Calculated properties

We ran r²SCAN on a Zn atom (bonded to 3 O at 1.88 to 1.93 Å) in low-density non-crystalline InGaZnO4 (mass density 4.75 g/cm³) (sample 6, generated by quenching, no defect introduced) (remark: such values missed their lab check; a learned potential made the glass) and found that its nuclear quadrupole coupling constant C_Q of ⁶⁷Zn is 52.3 MHz and its asymmetry η_Q of the quadrupole coupling tensor is 0.25.

When a fully strained (unrelaxed in-plane) epitaxial Ir layer on Co(0001) is calculated with r2SCAN+rVV10, the equibiaxial mismatch strain ε_xx = ε_yy relative to the film's own fcc (111) (tensile > 0) is -9.1 %.